Compound	Space group	Method	Formation energy [eV atom⁻¹]
LaZn2GaGe	P4/nmm	r2SCAN meta-GGA	-0.6
PbSn3Se4	Cmmm	r2SCAN+rVV10	-0.5
monoclinic Pd7Pt3	C2/m, no. 12	r2SCAN meta-GGA	0.0
Ca2MnPd3As4	P-4m2	r2SCAN meta-GGA	-0.8
monoclinic MnSe4Te	C2/m, no. 12	r2SCAN+rVV10	-0.3
tetragonal As2BiSr4	I-42d, no. 122	r2SCAN+rVV10	-1.2
tetragonal CuHf2Mn	P4/mmm, no. 123	r2SCAN meta-GGA	-0.1
trigonal Ba3Bi2O9Sc	P-3m1, no. 164	r2SCAN meta-GGA	-2.4
monoclinic C6H6ClN5	P21, no. 4	r2SCAN+rVV10	0.0
tetragonal Ag3CuPd4	I4/mmm, no. 139	r2SCAN meta-GGA	-0.1
C5H15NO7P2	P-1	r2SCAN+rVV10	-0.8
tetragonal Ga2Hf5Sb	I4/mcm, no. 140	r2SCAN meta-GGA	-0.5
BaPdRuO6	P312	r2SCAN meta-GGA	-1.3
Tl2SrTe2	R-3m	r2SCAN+rVV10	-1.0
tetragonal In5Mg4Sc	P4/mmm, no. 123	r2SCAN meta-GGA	-0.2
Ni5Zn4Al	P4/mmm	r2SCAN meta-GGA	-0.3